SnF4(001), reaction Sn* + 4 F* + 3 HI(g) → Sn vacancy + SnFI3(g) + 3 HF(g) at a top Sn atom (originally bonded to 6 F), 1.65 nm² cell
functional: RPBE//r2SCAN+rVV10
remark: r2SCAN+rVV10 missed its lab check on which materials etch
overall reaction energy per atom removed: -0.44 eV

fluorinated monoclinic HfO2(-111), with 18.3 F per nm², reaction Hf* + 4 F* + CH3OH(g) → Hf vacancy + HfF3(OCH3)(g) + HF(g) at a top Hf atom (originally bonded to 6 F; already out on the surface, 6.3 Å from its lattice site), in a rebuilt form of the surface, 1.31 nm² cell
functional: rev-vdW-DF2//r2SCAN+rVV10
remark: r2SCAN+rVV10 missed its lab check on which materials etch; the surface has many rebuilt forms, and lower ones may exist; the surface is metastable, as it has a lower form
overall reaction energy per atom removed: 2.35 eV

fivefold site on the (01-12) surface of GaF3, reaction Ga* + 3 F* + 3 Hdmae(g) → Ga vacancy + Ga(dmae)3(g) + 3 HF(g) (dmae = 2-dimethylaminoethoxide) at a top Ga atom (originally bonded to 5 F), 2.01 nm² surface cell
functional: r2SCAN+rVV10
remark: this method missed its lab check on which materials etch
overall reaction energy per atom removed: 3.97 eV

bulk crystalline ZnCl2 [Pna21], etch reaction ZnCl2(s) + 2 H2O(g) → Zn(OH)2(g) + 2 HCl(g)
functional: HSE06-D3(BJ)//r2SCAN+rVV10
remark: only r2SCAN+rVV10 has a lab check's verdict
overall reaction energy per atom removed: 3.67 eV

bulk crystalline CdF2 [Fm-3m], etch reaction CdF2(s) + 2 HNMe2(g) → Cd(NMe2)2(g) + 2 HF(g)
functional: RPBE//r2SCAN+rVV10
remark: only r2SCAN+rVV10 has a lab check's verdict
overall reaction energy per atom removed: 2.96 eV

bulk crystalline LaF3 [P-3c1], etch reaction LaF3(s) + 2 Hdmae(g) → LaF(dmae)2(g) + 2 HF(g) (dmae = 2-dimethylaminoethoxide)
functional: RPBE//r2SCAN+rVV10
remark: only r2SCAN+rVV10 has a lab check's verdict
overall reaction energy per atom removed: 3.27 eV

bulk crystalline PdCl2 [Pnnm], etch reaction PdCl2(s) + 2 HI(g) → PdI2(g) + 2 HCl(g)
functional: r2SCAN+rVV10
remark: another spin state is close in energy
overall reaction energy per atom removed: 1.71 eV

bare hexagonal La2O3(0001), reaction La* + 3 Htfac(g) → La vacancy holding 3 H + La(tfac)3(g) (tfac = trifluoroacetylacetonate) at a top La atom (originally bonded to 6 O), 1.20 nm² cell
functional: RPBE//r2SCAN+rVV10
remark: r2SCAN+rVV10 missed its lab check on which materials etch
overall reaction energy per atom removed: -2.22 eV